K3MoO4 (space group Pmn21) by DFT-HSE06 → theoretical minimum vertical gap between the valence and conduction bands 1.85 eV
TaTe₅ (space group Cmcm, no. 63) by DFT-HSE06 → theoretical E_gap with SO coupling 0.00 eV
Ba₅Rh (space group Pmma, no. 51) by DFT-r2SCAN → spontaneous magnetization 0.004 T, electron spin polarisation at εF 2 %
RbTl₂YI₆ (space group R3, no. 146) by r2SCAN+rVV10 → number of 4p electrons per rubidium atom in filled states 6.0, VBM-referenced center of mass of the occupied Rb 4p partial DOS -10.14 eV, number of 6s electrons per thallium atom in filled states 2.0, VBM-referenced center of mass of the occupied Tl 6s partial DOS -3.87 eV, number of 6p electrons per thallium atom in filled states 0.9, number of 4d electrons per yttrium atom in filled states 1.7
Rb₂Sr₂WO₆ (space group C2/m, no. 12) by DFT-HSE06 → theoretical minimum vertical gap between the valence and conduction bands 4.73 eV, theoretical E_gap with SO coupling 4.65 eV, theoretical Eg^dir (with SOC) 4.70 eV
SrEuTl2 (space group P4/mmm) by DFT-r2SCAN → density of states at the Fermi level 0.60 per eV per atom
Sr₂Sn₃O₈ (space group P6₃mc, no. 186) by DFT-r2SCAN → basal-plane hole effective mass 6.7 m_0, m*h,∥c 16 m_0
GaPuCl5 (space group C2/c) by r2SCAN+rVV10 → first-neighbor distance r(Ga–Cl) 2.33 Å, first-neighbor distance r(Pu–Cl) 2.70 Å
Ba2YbSeO6 (space group Fm-3m) by DFT-HSE06 → size of the largest magnetic moment inside any ytterbium atomic sphere 0.97 μ_B
C₆H₈Be₂F₆N₄ (space group C2/c, no. 15) by r2SCAN+rVV10 → b-axis electron effective mass 2.6 m_0, conduction-band effective mass along a 6.6 m_0, electron effective mass perpendicular to the ab plane 30 m_0
CaGa3Ge (space group Cm) by DFT-r2SCAN → L* (CIELAB colour) 82, CIE a* -1, CIELAB b* 1, CIE 1976 a,b chroma 1
bismuth oxide fluoride (space group P2₁/c, no. 14) by r2SCAN shifted to the HSE06 gap + SOC → direct-transition absorption onset at α = 1 × 10⁴ cm⁻¹ 3.93 eV, theoretical absorption onset relative to the band gap 0.03 eV, direct-transition absorption onset at α = 10 × 10⁴ cm⁻¹ 4.16 eV, direct optical absorption coefficient α at λ = 589 nm 0.00 per μm, photovoltaic efficiency limit of a 0.5 μm film from direct optical transitions 0.1 %